Simulation summary

Li8Rh4AlGa3 in P-43m by DFT-PBEsol -> atomic volume 13 A^3/atom
Sr2FeRuO6 in Fm-3m by DFT-HSE06 -> atomic volume 12 A^3/atom